Simulation summary

V2Fe2PtNi3 (I4mm) by PET-OMat-S (machine-learned potential) -> average volume per atom 12.2 Å3/atom